r2SCAN+rVV10 gives HgIn<sub>2</sub>SeTe<sub>3</sub> (No. 19) (non-spin-polarized) a formation energy of -0.40 eV per atom.